| Compound | Symmetry | Theory | Result |
|---|---|---|---|
| Li$_{4}$Sc$_{3}$Zr$_{7}$Ir$_{8}$Cu$_{3}$Sn$_{6}$Sb$_{4}$ | No. 8 | r²SCAN | electronic permittivity by r2SCAN 18.80 |
| Zr5Ge4 | P1 | r²SCAN | volume 19.9 Å³/atom |
| LiPO$_{3}$NH$_{3}$ | No. 146 | r²SCAN | magnetic moment 0.00 μB/atom |
| K4Ta2Se9 | P-1 | r2SCAN0 | calculated band gap 3.17 eV |
| V$_{6}$MoSe$_{11}$S$_{3}$ | No. 146 | r2SCAN+rVV10 | density 5.43 g/cm³; energy above competing phases 36 meV/atom; cohesive energy 4.41 eV/atom |
| TaMo2B2 | P4/mbm | r2SCAN+rVV10 | elongation of the equilibrium shape 1; flatness of the equilibrium shape 1.06; share of the equilibrium shape on its main form of face 38 %; mean surface energy of the equilibrium shape 3.18 J/m²; formation energy of a 5 nm particle -0.221 eV per atom; sphericity of the equilibrium shape 0.95 |
| Li$_{2}$MgO$_{2}$(102) surface | No. 137 | r²SCAN | surface energy 0.83 J/m2 |
| Cu4Te5S | Pmmn | r²SCAN | shear modulus 14 GPa; Young's modulus 40 GPa |